Relaxed structures from a DFT study of Fe on Ga's site next to O on N's site in GaN (P63mc)

They can include metastable forms and reference structures, such as a clean host or a free molecule. Learned potentials proposed many of the starting structures, and made any amorphous part.

A periodic cell (FeGa149N149O, net moment 4 μB), relaxed in DD-r2SCAN (18.4% exact exchange):
300
Lattice="15.8551 0 0 -7.9275 13.7309 0 0 0 15.4707" pbc="T T T"
Ga 0.002 1.835 0.001
Ga 3.171 1.829 0
Ga 6.34 1.83 0
Ga 9.509 1.838 0.003
Ga -1.588 4.576 0
Ga 1.581 4.569 0.002
Ga 4.758 4.575 0
Ga 7.931 4.571 0.003
Ga 11.097 4.577 -0.001
Ga -3.174 7.322 0
Ga -0.009 7.319 0.004
Ga 3.162 7.265 0.016
Ga 6.362 7.316 0.005
Ga -4.753 10.07 0.001
Ga -1.595 10.07 0.002
Ga 1.53 10.092 0.016
Ga -3.173 12.817 0
Ga -0.001 12.818 0
Ga 3.174 12.837 0.005
N 0.001 1.834 1.946
N 3.171 1.832 1.944
N 6.341 1.831 1.944
N 9.511 1.832 1.947
N 12.683 1.832 1.944
N -1.586 4.578 1.945
N 1.586 4.58 1.945
N 4.755 4.581 1.943
N 7.927 4.575 1.947
N 11.098 4.577 1.944
N -3.171 7.323 1.945
N -0.001 7.323 1.945
N 3.167 7.331 1.935
N 6.345 7.32 1.949
N 9.513 7.323 1.944
N -4.754 10.07 1.946
N -1.583 10.069 1.945
N 1.59 10.063 1.935
N 7.931 10.068 1.945
N -6.342 12.816 1.944
N -3.17 12.816 1.944
N 0.002 12.813 1.943
N 3.17 12.82 1.949
N 6.342 12.819 1.945
N 4.749 10.065 2.008
Ga 1.584 0.915 2.577
Ga 4.756 0.915 2.578
Ga 7.928 0.916 2.578
Ga 11.099 0.916 2.58
Ga 14.269 0.914 2.577
Ga -0.001 3.662 2.58
Ga 3.171 3.662 2.579
Ga 6.342 3.663 2.578
Ga 9.513 3.662 2.58
Ga 12.683 3.661 2.577
Ga -1.589 6.406 2.58
Ga 1.583 6.409 2.583
Ga 4.762 6.413 2.579
Ga 7.928 6.409 2.58
Ga 11.097 6.408 2.577
Ga -3.172 9.154 2.58
Ga 0 9.152 2.583
Ga 3.19 9.166 2.586
Ga 6.33 9.164 2.577
Ga 9.511 9.155 2.577
Ga -4.758 11.9 2.577
Ga -1.585 11.901 2.579
Ga 1.593 11.902 2.579
Ga 4.759 11.885 2.577
Ga 7.923 11.898 2.574
N 1.586 0.916 4.522
N 4.756 0.916 4.523
N 7.926 0.915 4.523
N 11.097 0.917 4.525
N 14.27 0.918 4.523
N 0 3.663 4.524
N 3.17 3.662 4.523
N 6.34 3.662 4.523
N 9.513 3.662 4.524
N 12.684 3.663 4.522
N -1.585 6.408 4.524
N 1.585 6.408 4.524
N 4.753 6.409 4.523
N 7.928 6.406 4.525
N 11.099 6.408 4.522
N 3.16 9.148 4.537
N 6.347 9.15 4.534
N -3.17 9.154 4.524
N -0.001 9.154 4.524
N 9.515 9.154 4.523
N -4.756 11.901 4.522
N -1.586 11.9 4.523
N 1.585 11.897 4.523
N 4.755 11.907 4.534
N 7.927 11.9 4.522
Ga 4.756 10.07 5.147
Ga 0 1.831 5.155
Ga 3.17 1.83 5.156
Ga 6.341 1.831 5.156
Ga 9.512 1.831 5.156
Ga 12.684 1.831 5.155
Ga -1.587 4.577 5.157
Ga 1.585 4.576 5.157
Ga 4.756 4.578 5.156
Ga 7.927 4.577 5.156
Ga 11.098 4.577 5.156
Ga -3.172 7.323 5.157
Ga -0.001 7.323 5.158
Ga 3.169 7.324 5.164
Ga 6.343 7.325 5.158
Ga 9.513 7.324 5.155
Ga -4.757 10.07 5.155
Ga -1.587 10.07 5.157
Ga 1.585 10.068 5.164
Ga 7.927 10.069 5.156
Ga -6.344 12.815 5.154
Ga -3.172 12.816 5.156
Ga 0 12.815 5.156
Ga 3.172 12.816 5.158
Ga 6.341 12.816 5.156
N 0 1.832 7.1
N 3.171 1.831 7.101
N 6.341 1.831 7.101
N 9.511 1.831 7.101
N 12.684 1.832 7.1
N -1.586 4.577 7.102
N 1.585 4.577 7.102
N 4.756 4.576 7.101
N 7.927 4.576 7.101
N 11.098 4.577 7.101
N -3.172 7.323 7.102
N -0.001 7.323 7.103
N 3.17 7.322 7.109
N 6.341 7.321 7.105
N 9.513 7.323 7.1
N -4.756 10.07 7.1
N -1.586 10.069 7.102
N 1.583 10.069 7.109
N 4.755 10.069 7.101
N 7.928 10.07 7.103
N -6.341 12.816 7.099
N -3.171 12.816 7.101
N -0.001 12.816 7.101
N 3.168 12.816 7.105
N 6.342 12.817 7.103
Ga 1.585 0.915 7.733
Ga 4.756 0.915 7.734
Ga 7.927 0.916 7.734
Ga 11.098 0.917 7.733
Ga 14.269 0.916 7.733
Ga -0.001 3.661 7.734
Ga 3.171 3.661 7.734
Ga 6.342 3.661 7.734
Ga 9.512 3.662 7.734
Ga 12.683 3.661 7.734
Ga -1.587 6.407 7.735
Ga 1.584 6.407 7.736
Ga 4.757 6.406 7.735
Ga 7.928 6.407 7.733
Ga 11.097 6.408 7.734
Ga -3.173 9.154 7.734
Ga -0.002 9.154 7.736
Ga 3.173 9.155 7.737
Ga 6.341 9.155 7.732
Ga 9.513 9.154 7.733
Ga -4.758 11.9 7.733
Ga -1.587 11.901 7.734
Ga 1.584 11.902 7.735
Ga 4.757 11.899 7.732
Ga 7.928 11.901 7.732
N 1.585 0.916 9.679
N 4.756 0.915 9.679
N 7.926 0.916 9.679
N 11.098 0.918 9.676
N 14.269 0.918 9.677
N -0.001 3.662 9.679
N 3.17 3.661 9.68
N 6.341 3.661 9.679
N 9.513 3.662 9.678
N 12.683 3.662 9.679
N -1.587 6.408 9.68
N 1.584 6.407 9.683
N 4.755 6.405 9.68
N 7.929 6.406 9.676
N 11.098 6.408 9.679
N -3.172 9.154 9.679
N -0.002 9.153 9.683
N 3.171 9.154 9.69
N 6.34 9.155 9.681
N 9.514 9.153 9.677
N -4.757 11.9 9.679
N -1.587 11.9 9.68
N 1.582 11.901 9.68
N 4.756 11.899 9.681
N 7.929 11.901 9.675
Ga -0.001 1.83 10.312
Ga 3.17 1.83 10.313
Ga 6.341 1.831 10.312
Ga 9.512 1.832 10.312
Ga 12.683 1.831 10.313
Ga -1.587 4.576 10.313
Ga 1.584 4.574 10.312
Ga 4.756 4.574 10.313
Ga 7.928 4.577 10.312
Ga 11.098 4.577 10.313
Ga -3.173 7.323 10.313
Ga -0.003 7.322 10.313
Ga 3.171 7.318 10.307
Ga 6.344 7.321 10.307
Ga 9.512 7.323 10.313
Ga -4.758 10.07 10.312
Ga -1.589 10.07 10.312
Ga 1.58 10.073 10.307
Ga 4.761 10.072 10.318
Ga 7.93 10.071 10.308
Ga -6.343 12.815 10.313
Ga -3.173 12.816 10.313
Ga -0.003 12.817 10.313
Ga 3.169 12.819 10.307
Ga 6.345 12.818 10.308
N 6.343 7.313 12.246
N 7.933 10.072 12.247
N 3.162 12.822 12.246
N 6.347 12.819 12.247
N 0.001 1.832 12.256
N 3.17 1.831 12.258
N 6.34 1.83 12.258
N 9.51 1.832 12.256
N 12.683 1.831 12.258
N -1.586 4.577 12.258
N 1.585 4.576 12.258
N 4.755 4.576 12.259
N 7.927 4.575 12.256
N 11.098 4.577 12.257
N -3.172 7.323 12.258
N -0.002 7.323 12.259
N 3.169 7.32 12.265
N 9.512 7.323 12.258
N -4.756 10.07 12.256
N -1.587 10.07 12.258
N 1.581 10.07 12.265
N 4.754 10.068 12.282
N -6.342 12.816 12.258
N -3.172 12.816 12.258
N -0.002 12.815 12.259
Ga 3.163 9.15 12.827
Ga 1.584 0.914 12.892
Ga 4.755 0.915 12.891
Ga 7.927 0.918 12.891
Ga 11.096 0.919 12.893
Ga 14.27 0.916 12.893
Ga -0.002 3.66 12.891
Ga 3.17 3.66 12.892
Ga 6.343 3.661 12.891
Ga 9.512 3.662 12.891
Ga 12.682 3.661 12.892
Ga -1.59 6.406 12.891
Ga 1.578 6.402 12.889
Ga 4.765 6.405 12.886
Ga 7.929 6.404 12.893
Ga 11.096 6.407 12.892
Ga 6.362 9.141 12.894
Ga -3.174 9.154 12.891
Ga -0.009 9.151 12.889
Ga 9.513 9.155 12.893
Ga -4.758 11.9 12.892
Ga -1.588 11.901 12.892
Ga 1.587 11.909 12.886
Ga 4.754 11.925 12.894
Ga 7.925 11.899 12.891
N 1.586 0.917 14.837
N 4.756 0.916 14.836
N 7.927 0.914 14.836
N 11.086 0.935 14.836
N 14.277 0.933 14.835
N 0 3.666 14.835
N 3.171 3.664 14.837
N 6.34 3.662 14.836
N 9.513 3.662 14.835
N 12.683 3.664 14.836
N -1.587 6.407 14.836
N 1.578 6.405 14.835
N 4.752 6.42 14.833
N 7.938 6.387 14.836
N 11.1 6.406 14.836
N -0.006 9.149 14.835
O 3.042 9.08 14.786
N 6.423 9.09 14.805
N -3.168 9.153 14.835
N 9.532 9.153 14.835
N -4.755 11.901 14.837
N -1.584 11.899 14.837
N 1.593 11.891 14.833
N 7.925 11.899 14.835
N 4.741 12.002 14.804
Fe 4.86 10.13 15.415
Ga 12.683 1.832 15.468
Ga 9.513 7.322 15.468
Ga 7.935 10.06 15.468
Ga -6.346 12.813 15.469
Ga 6.337 12.828 15.468

A periodic cell (FeGa149N149O, charge +1, net moment 5 μB), relaxed in r2SCAN:
300
Lattice="15.919 0 0 -7.9595 13.7863 0 0 0 15.5531" pbc="T T T"
Ga 0 1.838 0.001
Ga 3.184 1.837 0
Ga 6.366 1.838 0
Ga 9.55 1.842 0.002
Ga 12.734 1.84 0.001
Ga -1.597 4.593 0.001
Ga 1.585 4.583 0.002
Ga 4.778 4.587 0.001
Ga 7.961 4.593 0.002
Ga 11.142 4.595 0.001
Ga -0.014 7.345 0.007
Ga 3.174 7.268 0.023
Ga 6.377 7.347 0.01
Ga -3.189 7.351 0.001
Ga 9.552 7.352 0.001
Ga -4.776 10.112 0.001
Ga -1.607 10.112 0.002
Ga 1.513 10.146 0.023
Fe 4.802 10.126 0.005
Ga 7.971 10.116 0.004
Ga -6.365 12.87 0
Ga -3.186 12.869 0
Ga -0.007 12.875 0.001
Ga 3.183 12.88 0.01
Ga 6.377 12.876 0.004
N 3.182 7.362 1.944
N 1.598 10.106 1.944
N 4.773 10.109 1.948
N 0 1.839 1.953
N 3.184 1.84 1.952
N 6.367 1.839 1.952
N 9.55 1.838 1.953
N 12.734 1.838 1.953
N -1.593 4.596 1.953
N 1.592 4.599 1.952
N 4.774 4.6 1.952
N 7.958 4.596 1.953
N 11.142 4.596 1.953
N -3.185 7.353 1.953
N -0.001 7.353 1.955
N 6.368 7.353 1.956
N 9.55 7.353 1.953
N -4.776 10.111 1.953
N -1.59 10.11 1.952
N 7.959 10.11 1.954
N -6.368 12.868 1.953
N -3.183 12.867 1.952
N 0.002 12.865 1.952
N 3.183 12.868 1.956
N 6.367 12.868 1.954
Ga 1.592 0.92 2.593
Ga 4.775 0.92 2.593
Ga 7.959 0.921 2.594
Ga 11.143 0.925 2.597
Ga 14.327 0.923 2.595
Ga -0.003 3.676 2.594
Ga 3.183 3.675 2.594
Ga 6.368 3.676 2.594
Ga 9.551 3.677 2.594
Ga 12.733 3.677 2.594
Ga -1.598 6.431 2.596
Ga 1.583 6.431 2.6
Ga 4.782 6.432 2.6
Ga 7.964 6.431 2.597
Ga 11.142 6.433 2.594
Ga -3.186 9.19 2.594
Ga -0.008 9.186 2.6
Ga 3.182 9.191 2.604
Ga 6.377 9.188 2.599
Ga 9.554 9.19 2.595
Ga -4.776 11.949 2.593
Ga -1.594 11.949 2.594
Ga 1.592 11.956 2.6
Ga 4.777 11.959 2.599
Ga 7.962 11.95 2.596
N 1.591 0.92 4.545
N 4.775 0.92 4.545
N 7.959 0.919 4.545
N 11.142 0.919 4.547
N 14.326 0.919 4.546
N -0.001 3.678 4.545
N 3.183 3.678 4.545
N 6.366 3.677 4.545
N 9.55 3.677 4.546
N 12.734 3.677 4.545
N -1.592 6.434 4.546
N 1.593 6.436 4.547
N 4.773 6.436 4.546
N 7.958 6.434 4.547
N 11.142 6.434 4.545
N -3.184 9.191 4.545
N 0.001 9.192 4.547
N 3.182 9.191 4.547
N 6.366 9.192 4.547
N 9.55 9.191 4.546
N -4.776 11.949 4.545
N -1.592 11.948 4.545
N 1.592 11.946 4.546
N 4.775 11.948 4.547
N 7.958 11.948 4.546
Ga 0 1.839 5.185
Ga 3.183 1.838 5.185
Ga 6.366 1.838 5.185
Ga 9.55 1.839 5.186
Ga 12.735 1.839 5.186
Ga -1.594 4.595 5.186
Ga 1.591 4.594 5.186
Ga 4.775 4.594 5.186
Ga 7.959 4.595 5.186
Ga 11.142 4.596 5.185
Ga -3.186 7.353 5.186
Ga -0.003 7.352 5.188
Ga 3.183 7.351 5.192
Ga 6.368 7.352 5.188
Ga 9.551 7.353 5.186
Ga -4.776 10.111 5.185
Ga -1.595 10.111 5.186
Ga 1.589 10.111 5.192
Ga 4.777 10.111 5.189
Ga 7.961 10.112 5.187
Ga -6.367 12.868 5.185
Ga -3.185 12.868 5.185
Ga -0.003 12.868 5.186
Ga 3.183 12.869 5.188
Ga 6.369 12.869 5.187
N -0.001 1.838 7.138
N 3.183 1.839 7.137
N 6.366 1.838 7.137
N 9.55 1.838 7.138
N 12.734 1.838 7.138
N -1.593 4.595 7.138
N 1.591 4.596 7.138
N 4.774 4.596 7.138
N 7.958 4.596 7.138
N 11.142 4.596 7.138
N -3.185 7.353 7.138
N -0.001 7.353 7.14
N 3.182 7.354 7.143
N 6.366 7.353 7.141
N 9.55 7.353 7.138
N -4.777 10.11 7.138
N -1.593 10.11 7.138
N 1.591 10.11 7.144
N 4.773 10.11 7.142
N 7.958 10.11 7.14
N -6.369 12.868 7.138
N -3.185 12.867 7.137
N -0.001 12.867 7.139
N 3.183 12.867 7.141
N 6.366 12.867 7.14
Ga 1.591 0.919 7.776
Ga 4.774 0.919 7.776
Ga 7.958 0.92 7.776
Ga 11.142 0.921 7.776
Ga 14.326 0.92 7.776
Ga -0.002 3.676 7.776
Ga 3.183 3.675 7.776
Ga 6.367 3.676 7.776
Ga 9.55 3.677 7.776
Ga 12.733 3.677 7.776
Ga -1.596 6.432 7.776
Ga 1.589 6.432 7.777
Ga 4.776 6.432 7.777
Ga 7.96 6.433 7.776
Ga 11.142 6.433 7.776
Ga -3.186 9.191 7.776
Ga -0.004 9.19 7.777
Ga 3.183 9.191 7.781
Ga 6.368 9.191 7.778
Ga 9.551 9.191 7.776
Ga -4.777 11.949 7.776
Ga -1.594 11.949 7.776
Ga 4.775 11.95 7.778
Ga 7.96 11.949 7.776
Ga 1.59 11.951 7.777
N 1.591 0.919 9.73
N 4.774 0.919 9.729
N 7.958 0.919 9.73
N 11.142 0.919 9.73
N 14.325 0.919 9.73
N -0.002 3.676 9.73
N 3.182 3.676 9.73
N 6.366 3.676 9.73
N 9.55 3.676 9.73
N 12.733 3.676 9.73
N -1.595 6.433 9.73
N 1.589 6.432 9.733
N 4.774 6.433 9.734
N 7.958 6.434 9.73
N 11.141 6.433 9.73
N -3.186 9.191 9.73
N -0.003 9.191 9.733
N 3.182 9.191 9.743
N 6.366 9.192 9.736
N 9.55 9.191 9.73
N -4.777 11.948 9.729
N -1.594 11.948 9.73
N 1.59 11.949 9.734
N 4.775 11.947 9.735
N 7.959 11.949 9.731
Ga -0.001 1.837 10.367
Ga 3.183 1.837 10.367
Ga 6.366 1.838 10.367
Ga 9.55 1.84 10.367
Ga 12.734 1.839 10.367
Ga -1.595 4.594 10.367
Ga 1.589 4.59 10.366
Ga 4.775 4.591 10.367
Ga 7.959 4.595 10.367
Ga 11.142 4.595 10.367
Ga 3.181 7.344 10.358
Ga -3.187 7.352 10.367
Ga -0.006 7.35 10.365
Ga 6.369 7.351 10.366
Ga 9.551 7.353 10.367
Ga -4.778 10.111 10.367
Ga -1.599 10.111 10.366
Ga 1.582 10.114 10.359
Ga 4.779 10.113 10.363
Ga 7.962 10.112 10.366
Ga -6.367 12.868 10.367
Ga -3.186 12.868 10.367
Ga -0.005 12.87 10.367
Ga 3.182 12.871 10.366
Ga 6.37 12.87 10.366
N -0.001 1.837 12.321
N 3.183 1.839 12.322
N 6.366 1.838 12.321
N 9.55 1.838 12.321
N 12.734 1.837 12.322
N -1.594 4.595 12.321
N 1.59 4.594 12.322
N 4.774 4.596 12.323
N 7.958 4.596 12.321
N 11.141 4.595 12.321
N 3.18 7.348 12.333
N -3.187 7.353 12.321
N -0.004 7.351 12.322
N 6.366 7.352 12.323
N 9.549 7.353 12.322
N -4.778 10.111 12.321
N -1.595 10.11 12.322
N 1.585 10.11 12.333
N 4.77 10.108 12.343
N 7.958 10.112 12.322
N -6.368 12.868 12.322
N -3.185 12.868 12.322
N -0.001 12.867 12.323
N 3.182 12.868 12.323
N 6.367 12.866 12.322
Ga 3.173 9.186 12.864
Ga 1.591 0.919 12.959
Ga 4.774 0.919 12.959
Ga 7.958 0.922 12.958
Ga 11.142 0.924 12.96
Ga 14.326 0.921 12.959
Ga -0.005 3.673 12.958
Ga 3.182 3.674 12.959
Ga 6.369 3.675 12.958
Ga 9.551 3.677 12.959
Ga 12.732 3.676 12.959
Ga -1.6 6.43 12.958
Ga 1.578 6.425 12.953
Ga 4.783 6.428 12.954
Ga 7.962 6.431 12.96
Ga 11.141 6.432 12.959
Ga -3.19 9.19 12.958
Ga -0.015 9.185 12.953
Ga 6.379 9.186 12.955
Ga 9.552 9.19 12.959
Ga -4.777 11.949 12.959
Ga -1.596 11.949 12.959
Ga 1.589 11.959 12.954
Ga 4.776 11.961 12.955
Ga 7.962 11.95 12.96
N 1.591 0.921 14.913
N 4.776 0.92 14.913
N 7.961 0.918 14.913
N 11.14 0.92 14.914
N 14.326 0.921 14.914
N -0.004 3.677 14.912
N 3.183 3.681 14.914
N 6.367 3.679 14.913
N 9.55 3.677 14.913
N 12.733 3.676 14.913
N -1.595 6.433 14.913
N 1.584 6.438 14.91
N 4.773 6.448 14.911
N 7.958 6.432 14.914
N 11.141 6.433 14.913
N -3.186 9.189 14.912
N -0.001 9.183 14.91
O 3.134 9.163 14.894
N 6.37 9.185 14.913
N 9.551 9.191 14.914
N -4.775 11.948 14.913
N -1.59 11.946 14.914
N 1.602 11.94 14.911
N 7.958 11.948 14.914
N 4.771 11.955 14.913

A periodic cell (FeGa149N149O, net moment 4 μB), relaxed in r2SCAN:
300
Lattice="15.919 0 0 -7.9595 13.7863 0 0 0 15.5531" pbc="T T T"
Ga 0.002 1.841 0.002
Ga 3.184 1.837 0.001
Ga 6.366 1.838 0.001
Ga 9.548 1.844 0.003
Ga 12.734 1.838 -0.001
Ga -1.595 4.594 0.001
Ga 1.587 4.587 0.003
Ga 4.777 4.594 0.001
Ga 7.963 4.591 0.003
Ga 11.142 4.595 0
Ga -0.009 7.348 0.005
Ga 3.175 7.295 0.019
Ga 6.384 7.348 0.007
Ga -3.187 7.352 0.001
Ga 9.551 7.353 -0.001
Ga -4.773 10.111 0.002
Ga -1.602 10.111 0.003
Ga 1.537 10.132 0.019
Ga 7.967 10.104 0.001
Ga -6.37 12.866 -0.001
Ga -3.185 12.868 0.001
Ga -0.001 12.87 0.001
Ga 3.188 12.884 0.007
Ga 6.366 12.877 0.001
N 3.179 7.358 1.946
N 1.594 10.104 1.946
N 0.001 1.84 1.955
N 3.184 1.84 1.954
N 6.367 1.838 1.954
N 9.55 1.839 1.956
N 12.734 1.839 1.953
N -1.592 4.596 1.954
N 1.591 4.597 1.955
N 4.774 4.599 1.953
N 7.959 4.594 1.956
N 11.142 4.595 1.954
N -3.184 7.353 1.954
N -0.002 7.352 1.955
N 6.37 7.351 1.957
N 9.551 7.352 1.953
N -4.774 10.11 1.955
N -1.591 10.109 1.955
N 4.765 10.104 1.998
N 7.962 10.109 1.955
N -6.367 12.868 1.953
N -3.183 12.867 1.954
N 0.002 12.865 1.953
N 3.183 12.87 1.957
N 6.368 12.871 1.955
Ga 1.591 0.919 2.592
Ga 4.775 0.919 2.593
Ga 7.96 0.919 2.593
Ga 11.144 0.919 2.594
Ga 14.326 0.917 2.593
Ga -0.001 3.676 2.595
Ga 3.184 3.677 2.594
Ga 6.367 3.677 2.593
Ga 9.551 3.677 2.595
Ga 12.734 3.675 2.592
Ga -1.596 6.432 2.595
Ga 1.588 6.434 2.598
Ga 4.78 6.439 2.594
Ga 7.959 6.435 2.595
Ga 11.141 6.434 2.592
Ga -3.185 9.191 2.595
Ga -0.002 9.188 2.598
Ga 3.203 9.202 2.595
Ga 6.352 9.203 2.588
Ga 9.549 9.191 2.593
Ga -4.777 11.948 2.592
Ga -1.592 11.948 2.594
Ga 4.778 11.929 2.588
Ga 7.956 11.947 2.589
Ga 1.599 11.95 2.594
N 1.592 0.92 4.545
N 4.775 0.919 4.546
N 7.958 0.918 4.546
N 11.142 0.92 4.548
N 14.327 0.921 4.547
N -0.001 3.677 4.547
N 3.183 3.677 4.546
N 6.366 3.676 4.546
N 9.551 3.676 4.547
N 12.735 3.677 4.546
N -1.592 6.434 4.547
N 1.591 6.433 4.547
N 4.772 6.435 4.546
N 7.959 6.432 4.548
N 11.143 6.433 4.546
N -3.184 9.191 4.547
N -0.001 9.191 4.547
N 9.553 9.19 4.547
N -4.776 11.948 4.545
N -1.592 11.948 4.546
N 1.591 11.945 4.546
N 7.959 11.948 4.545
N 3.174 9.185 4.557
N 6.371 9.188 4.554
N 4.774 11.954 4.554
Ga -0.001 1.838 5.184
Ga 3.183 1.838 5.184
Ga 6.367 1.838 5.184
Ga 9.551 1.838 5.185
Ga 12.735 1.838 5.184
Ga -1.593 4.595 5.185
Ga 1.591 4.595 5.186
Ga 4.775 4.596 5.184
Ga 7.959 4.595 5.185
Ga 11.143 4.596 5.185
Ga -3.185 7.353 5.185
Ga -0.001 7.353 5.187
Ga 3.182 7.354 5.191
Ga 6.368 7.355 5.185
Ga 9.551 7.353 5.184
Ga -4.777 10.11 5.184
Ga -1.594 10.11 5.186
Ga 1.591 10.108 5.191
Ga 4.775 10.11 5.175
Ga 7.958 10.109 5.184
Ga -6.369 12.867 5.182
Ga -3.185 12.867 5.184
Ga 0 12.867 5.184
Ga 3.185 12.867 5.185
Ga 6.366 12.867 5.184
N 0 1.839 7.137
N 3.183 1.838 7.138
N 6.367 1.838 7.138
N 9.55 1.839 7.138
N 12.735 1.839 7.137
N -1.593 4.596 7.139
N 1.591 4.596 7.139
N 4.775 4.595 7.138
N 7.959 4.595 7.138
N 11.143 4.596 7.138
N -3.185 7.353 7.139
N -0.001 7.353 7.14
N 3.182 7.351 7.145
N 6.366 7.351 7.141
N 9.551 7.352 7.137
N -4.776 10.11 7.137
N -1.593 10.11 7.139
N 1.59 10.11 7.145
N 4.774 10.109 7.137
N 7.96 10.11 7.139
N -6.367 12.868 7.136
N -3.184 12.867 7.138
N -0.001 12.867 7.138
N 3.181 12.868 7.141
N 6.368 12.868 7.139
Ga 1.591 0.919 7.776
Ga 4.775 0.919 7.776
Ga 7.959 0.92 7.776
Ga 11.143 0.92 7.775
Ga 14.326 0.92 7.775
Ga -0.001 3.676 7.776
Ga 3.183 3.676 7.776
Ga 6.367 3.676 7.776
Ga 9.551 3.676 7.776
Ga 12.734 3.676 7.777
Ga -1.594 6.433 7.777
Ga 1.591 6.433 7.779
Ga 4.776 6.432 7.777
Ga 7.96 6.433 7.775
Ga 11.142 6.433 7.777
Ga -3.185 9.191 7.776
Ga -0.002 9.191 7.779
Ga 3.185 9.192 7.778
Ga 6.366 9.192 7.774
Ga 9.551 9.191 7.775
Ga -4.777 11.948 7.776
Ga -1.593 11.949 7.776
Ga 1.59 11.949 7.777
Ga 4.776 11.947 7.774
Ga 7.96 11.949 7.773
N 1.591 0.919 9.729
N 4.775 0.919 9.73
N 7.958 0.919 9.73
N 11.142 0.922 9.727
N 14.326 0.921 9.727
N -0.001 3.677 9.73
N 3.183 3.676 9.731
N 6.367 3.676 9.73
N 9.551 3.677 9.729
N 12.734 3.677 9.73
N -1.593 6.433 9.731
N 1.59 6.433 9.734
N 4.774 6.432 9.731
N 7.961 6.432 9.727
N 11.143 6.433 9.73
N -3.185 9.191 9.73
N -0.002 9.191 9.734
N 3.183 9.191 9.739
N 6.366 9.191 9.731
N 9.553 9.19 9.727
N -4.776 11.948 9.729
N -1.593 11.948 9.731
N 1.589 11.948 9.731
N 4.775 11.948 9.731
N 7.961 11.949 9.725
Ga -0.001 1.837 10.368
Ga 3.183 1.837 10.369
Ga 6.367 1.838 10.368
Ga 9.551 1.839 10.368
Ga 12.735 1.838 10.369
Ga -1.593 4.594 10.369
Ga 1.591 4.593 10.368
Ga 4.775 4.593 10.369
Ga 7.96 4.595 10.368
Ga 11.142 4.595 10.369
Ga 3.184 7.349 10.364
Ga -3.186 7.353 10.369
Ga -0.003 7.351 10.369
Ga 6.369 7.35 10.363
Ga 9.551 7.353 10.369
Ga -4.777 10.11 10.368
Ga -1.595 10.111 10.368
Ga 1.588 10.113 10.364
Ga 4.779 10.112 10.371
Ga 7.962 10.112 10.364
Ga -6.368 12.867 10.368
Ga -3.186 12.867 10.369
Ga -0.002 12.869 10.369
Ga 3.182 12.871 10.363
Ga 6.37 12.869 10.364
N 0.001 1.839 12.321
N 3.183 1.838 12.322
N 6.366 1.838 12.322
N 9.549 1.839 12.32
N 12.735 1.838 12.322
N -1.593 4.595 12.322
N 1.592 4.595 12.322
N 4.774 4.595 12.323
N 7.959 4.593 12.32
N 11.142 4.595 12.322
N 6.369 7.343 12.311
N -3.185 7.353 12.322
N -0.002 7.352 12.324
N 3.183 7.351 12.331
N 9.55 7.353 12.322
N -4.775 10.111 12.321
N -1.593 10.111 12.322
N 1.589 10.11 12.331
N 4.774 10.109 12.342
N 7.964 10.113 12.312
N -6.367 12.868 12.322
N -3.184 12.867 12.322
N -0.002 12.867 12.323
N 3.176 12.873 12.311
N 6.372 12.87 12.312
Ga 3.18 9.189 12.905
Ga 1.591 0.918 12.961
Ga 4.775 0.919 12.961
Ga 7.959 0.921 12.96
Ga 11.141 0.922 12.963
Ga 14.328 0.919 12.963
Ga -0.002 3.675 12.96
Ga 3.183 3.675 12.961
Ga 6.369 3.676 12.96
Ga 9.551 3.676 12.961
Ga 12.734 3.675 12.962
Ga -1.596 6.431 12.961
Ga 1.585 6.428 12.959
Ga 4.784 6.432 12.957
Ga 7.961 6.431 12.963
Ga 11.141 6.433 12.962
Ga -3.187 9.191 12.96
Ga -0.008 9.188 12.959
Ga 6.386 9.179 12.96
Ga 9.551 9.192 12.963
Ga -4.777 11.948 12.961
Ga -1.594 11.949 12.961
Ga 7.958 11.948 12.96
Ga 1.594 11.957 12.957
Ga 4.774 11.971 12.961
N 1.593 0.921 14.915
N 4.776 0.92 14.914
N 7.959 0.918 14.914
N 11.132 0.936 14.914
N 14.334 0.934 14.914
N -0.001 3.68 14.914
N 3.184 3.679 14.915
N 6.366 3.677 14.914
N 9.551 3.676 14.914
N 12.734 3.678 14.914
N -1.594 6.433 14.915
N 1.584 6.43 14.913
N 4.772 6.446 14.912
N 7.968 6.416 14.914
N 11.144 6.432 14.914
O 3.059 9.119 14.875
N 6.443 9.134 14.882
N -3.182 9.189 14.914
N -0.007 9.186 14.913
N 9.568 9.19 14.914
N -4.774 11.949 14.915
N -1.591 11.947 14.915
N 1.6 11.939 14.912
N 7.958 11.948 14.912
N 4.764 12.042 14.882
Fe 4.909 10.187 15.49
